DFT results

crystal  symmetry  case  method  remark  result
khatyrkite (copper dialuminide)  -  nickel substituting for aluminum (NiAl)  RPBE  not checked against measurements  relaxation volume -6.8 Å³; slope of the formation energy with tensile biaxial strain in the (001) plane 12 meV/%; slope of the formation energy with tensile strain under uniaxial stress along [100] 4 meV/%
rutile GeO2  P42/mnm  Ru on Ge's site, in its lowest form at each charge  DD-r2SCAN  not checked against measurements  relaxation volume (charge 0) 4.2 Å³
rutile tin dioxide  P4₂/mnm  tungsten substituting for tin (WSn), energetically preferred configuration in each charge state  DD-r2SCAN  not checked against measurements  relaxation volume (charge +1, Fermi level at the valence band top) -3.6 Å³; relaxation volume (charge +1, Fermi level at the conduction band bottom) 5.0 Å³
ε-cobalt monosilicide  -  sulfur substituting for cobalt (SCo)  DFT (r2SCAN)  not checked against measurements  relaxation volume 9.7 Å³; slope of the formation energy with tensile biaxial strain in the (001) plane (minimum over orientations) -207 meV/%; slope of the formation energy with tensile biaxial strain in the (001) plane (maximum over orientations) -166 meV/%; slope of the formation energy with tensile strain under uniaxial stress along [100] (minimum over orientations) -80 meV/%; slope of the formation energy with tensile strain under uniaxial stress along [100] (maximum over orientations) -50 meV/%
InGaZnO₄ (IGZO)  P2/m  fluorine-fluorine pair (F_O–Fᵢ), cations ordered, energetically most favourable configuration at each charge  DD-r2SCAN  not checked against measurements  relaxation volume (charge 0) 10.0 Å³; slope of the formation energy with tensile biaxial strain in the (001) plane (charge 0) -236 meV/%; slope of the formation energy with tensile strain under uniaxial stress along [100] (charge 0) -57 meV/%
4H-silicon carbide  -  selenium-vacancy pair (SeSi–VSi), lowest-energy state along the hop path  DFT-PBEsol  a rival form or path lies close; not checked against measurements  relaxation volume (charge +1, Fermi level at the valence band top) -5.8 Å³; relaxation volume (charge +1, Fermi level at the conduction band bottom) -5.6 Å³
Ti2N  P42/mnm  C trapped at a vacancy of N, C next to 6 Ti  DFT (r2SCAN)  rough, from a coarse k-mesh  relaxation volume 2.3 Å³
Ge (germanium)  Fd3̄m  C substituting for Ge at the (111) coherent twin boundary, q = 0  r2SCAN (VASP)  -  relaxation volume (far from the fault) -26.5 Å³